Computed values

| Crystal | Space group | System | Functional | Remark | Result |
|---|---|---|---|---|---|
| Ge (germanium) | - | point defect Ru_Ge, sublattice concentration 1/54 | DFT (PBEsol) | - | density of states within about 0.4 eV of the Fermi energy 0.113 states/eV per atom |
| AgPt2Y5 | I4/mcm, #140 | - | optB88-vdW | - | density of states within about 0.4 eV of the Fermi energy 1.071 states/eV per atom |
| Ag3CuLa2Sn4 | P-4m2, #115 | point defect V_Sn× (site 1 of 3), 30-atom simulation cell | DFT (PBEsol) | - | density of states within about 0.4 eV of the Fermi energy 0.453 states/eV per atom |
| NiCu3 | Pm-3m | - | DFT (r2SCAN) | - | density of states within about 0.4 eV of the Fermi energy 0.653 states/eV per atom |
| CrPd14Te | P4/mmm, #123 | - | SOGGA | - | density of states within about 0.4 eV of the Fermi energy 1.248 states/eV per atom; spin polarisation of the electronic states near the Fermi level 17.71 %; maximum local spin moment 2.887 μB |
| In2AlSb3 | Pmmn | - | BLYP | - | density of states within about 0.4 eV of the Fermi energy 0.362 states/eV per atom |
| Au3GaInSn | P2_1/m, #11 | point defect Sn_Ga×, 24-atom simulation cell | OFR2 | - | density of states within about 0.4 eV of the Fermi energy 0.350 states/eV per atom |
| InIrO4 | P2/c, #13 | - | hybrid DFT (HSE06) | doubtful: a missing or small moment may come from starting with too little spin, or none | density of states within about 0.4 eV of the Fermi energy 0.175 states/eV per atom |
| W2MnB2 | P4/mbm | - | DFT (r2SCAN) | not the ground state | density of states within about 0.4 eV of the Fermi energy 0.336 states/eV per atom; spin polarisation of the electronic states near the Fermi level -7.43 %; maximum local spin moment 2.580 μB |
| Au3BiPd12 | P4/mmm, #123 | point defect Au_Pd× (site 1 of 5), 32-atom simulation cell | DFT (r2SCAN) | - | density of states within about 0.4 eV of the Fermi energy 0.967 states/eV per atom |
| Ca2TaPt3Ge4 | C222 | - | DFT (r2SCAN) | - | density of states within about 0.4 eV of the Fermi energy 0.377 states/eV per atom |
| Si8Ti3W | C222, #21 | point defect V_Si× (next to 9 Si, 4 Ti and 1 W), 24-atom simulation cell | DFT (PBEsol) | - | density of states within about 0.4 eV of the Fermi energy 0.391 states/eV per atom |
| Ca3Pd2 | R-3, #148 | point defect Ca_Pd×, 30-atom simulation cell | hybrid DFT (HSE06) | - | density of states within about 0.4 eV of the Fermi energy 0.407 states/eV per atom |
| Co3Ru3Ta2 | Pmm2, #25 | point defect Ga_Co (site 1 of 2), sublattice concentration 1/12 | r2SCAN+rVV10 | - | density of states within about 0.4 eV of the Fermi energy 0.975 states/eV per atom |
| C4GeS2SiTi8 | Imm2, #44 | - | vdW-DF3-opt2 | - | density of states within about 0.4 eV of the Fermi energy 0.380 states/eV per atom |
| P2RuSc6 | P31m, #157 | point defect Zr_Sc (11-fold site), sublattice concentration 1/18 | hybrid DFT (HSE06) | - | density of states within about 0.4 eV of the Fermi energy 0.564 states/eV per atom |
| VTe2 | P-6m2 | Sb substituting for Te (site 1 of 4), 4.17% Sb | r2SCAN+D3(BJ) | - | density of states within about 0.4 eV of the Fermi energy 0.419 states/eV per atom; spin polarisation of the electronic states near the Fermi level 60.32 %; total spin moment per cell 13.05 μB; maximum local spin moment 1.450 μB |
| SnTiZr | P4/nmm, #129 | point defect Na_Zr, sublattice concentration 1/8 | hybrid DFT (HSE06) | - | density of states within about 0.4 eV of the Fermi energy 0.664 states/eV per atom |
| FeAlSi | I4mm | neutral Fe-on-Al antisite, 27-atom cell | HISS | - | density of states within about 0.4 eV of the Fermi energy 0.144 states/eV per atom; spin polarisation of the electronic states near the Fermi level -17.83 %; total spin moment per cell 10.04 μB; maximum local spin moment 2.425 μB |
| GaInMn2Ni12 | I4/mmm, #139 | - | optPBE-vdW | - | density of states within about 0.4 eV of the Fermi energy 1.085 states/eV per atom; spin polarisation of the electronic states near the Fermi level -2.68 %; maximum local spin moment 3.156 μB |
| Cu3Au-type InPt3 | - | point defect Bi_Pt, doped with 16.7% bismuth | AM05 | - | density of states within about 0.4 eV of the Fermi energy 0.465 states/eV per atom |
| Ga3MnY2 | P6_3/mmc, #194 | point defect Cu_Mn, doped with 16.7% copper | DFT (PBEsol) | - | density of states within about 0.4 eV of the Fermi energy 0.718 states/eV per atom; spin polarisation of the electronic states near the Fermi level -16.69 %; total spin moment per cell 11.24 μB; maximum local spin moment 2.870 μB |
| Al2Cu9Sc | C2/m, #12 | point defect V_Al×, 36-atom simulation cell | hybrid DFT (HSE06) | - | density of states within about 0.4 eV of the Fermi energy 0.355 states/eV per atom |
| Ir3Ru | P6_3/mmc, #194 | point defect Mn_Ru, sublattice concentration 1/6 | hybrid DFT (HSE06) | - | density of states within about 0.4 eV of the Fermi energy 0.786 states/eV per atom; spin polarisation of the electronic states near the Fermi level -4.79 %; total spin moment per cell 1.549 μB; maximum local spin moment 4.132 μB |
| C7Cr3Ta4 | R3, #146 | point defect F_C (site 3 of 3), doped with 14.3% fluorine | HSE12 | - | density of states within about 0.4 eV of the Fermi energy 0.177 states/eV per atom; spin polarisation of the electronic states near the Fermi level 16.87 %; total spin moment per cell 7.207 μB; maximum local spin moment 2.601 μB |
| AgCo8Ni | P3m1, #156 | point defect Pt_Co (site 5 of 8), doped with 12.5% platinum | hybrid DFT (HSE06) | doubtful: the run may have ended in a false, metastable or unconverged electronic or spin state | density of states within about 0.4 eV of the Fermi energy 0.302 states/eV per atom; spin polarisation of the electronic states near the Fermi level -23.17 %; total spin moment per cell 15.6 μB; maximum local spin moment 2.293 μB |
| AgAl3Sc4 | Pmmm, #47 | point defect Al_Sc× (next to 8 Al), 32-atom simulation cell | r2SCAN+SOC | - | density of states within about 0.4 eV of the Fermi energy 0.613 states/eV per atom |
| AuSnSb | R3 | Zn substituting for Au (site 1 of 3), 1 in 12 | r2SCAN-L | - | density of states within about 0.4 eV of the Fermi energy 0.454 states/eV per atom |
| Ba2LaTi2O7 | I4/mmm | - | HSE12 | - | density of states within about 0.4 eV of the Fermi energy 0.186 states/eV per atom |
| MoNi5 | F-43m, #216 | point defect Nb_Mo, sublattice concentration 1/4 | OFR2 | - | density of states within about 0.4 eV of the Fermi energy 0.938 states/eV per atom |
| Y3Zr3TaN8 | R-3m | neutral Y-on-Zr antisite, 30-atom cell | DFT (PBEsol) | - | density of states within about 0.4 eV of the Fermi energy 0.134 states/eV per atom |
| BiInMg | Pnma, #62 | point defect Bi_In×, 24-atom simulation cell | DFT (r2SCAN) | - | density of states within about 0.4 eV of the Fermi energy 0.302 states/eV per atom |